First-principles data

formula	space group	system	functional	calculated E_gap [eV]	experimental value
ordered In0.5Ga0.5Al2NP2	Cm	-	rSCAN	1.0	-
Pb2ZnCa4	R-3m	at the lattice parameters of Ca4HgPb2	DFT (PBEsol)	0.0	-
In2Ga2Al2PN5	C2	-	DFT (PBEsol)	0.2	-
Ta2Ca3O3Se4	P6_3	-	HSE12s	0.0	-
CsBr3	R-3m	-	DFT (PBEsol)	2.1	-
Na2SeS	P63mc	+0.8% biaxial strain in the (10-10) plane	GW (G₀W₀@r²SCAN)	2.7	-
SnNiAuAg	P3m1	at 2.5 GPa	r²SCAN-L	0.0	-
SiO2	I4_1/amd	-	ωB97X	13.9	SiO2 (quartz, P3121): band gap 9.0 eV (approximate)
Ba8Te3SeH8	C2/m	-	HSE06 hybrid DFT	2.5	-
VTi2Si3	Amm2	under biaxial strain of +1% in the (010) plane, other dimensions fixed	DFT-LDA	0.0	-
WIn6O12	R-3	biaxially strained by +1.5% in the (11-20) plane	CAM-B3LYP	6.6	-
ZrTiPt10	C2/m	-	PBEsol+DMFT	0.0	-
CsS3Cl	R3m	-	HSE06 hybrid DFT	2.9	-
MgAuY2	Fm-3m	-	WC	0.0	-
Ag2ZnSiS4	I-4	-	HSE06 hybrid DFT	2.8	Ag2ZnSiS4 (Pc): optical gap 3.28 eV
CsKNa2Mg4P4	I4mm	-	M06-SX	1.9	-
Mn7Si	Fm-3m	-	r2SCAN meta-GGA	0.0	-
C10H10Br6IN2P	C2/m	at 2 GPa	DFT-LDA	0.3	-
Ba2HgAs2	Cmc21	-0.8% biaxial strain in the (001) plane	GW (G₀W₀@r²SCAN)	0.6	-
ordered Cd0.5Hg0.5Se0.75S0.25	Pm	-	HSE06 hybrid DFT	0.7	-
NiHfSi3	P2/m	biaxially strained by +1.6% in the (100) plane	HSE06 hybrid DFT	0.0	-
Co2Ir2Ru3	R-3m	-	DFT-LDA	0.0	-
ZrAuP2	P4/nmm	at the lattice parameters of CuZrP2	DFT (PBEsol)	0.0	-
Ga3Ru4Mg	R-3m	-	r2SCAN meta-GGA	0.0	-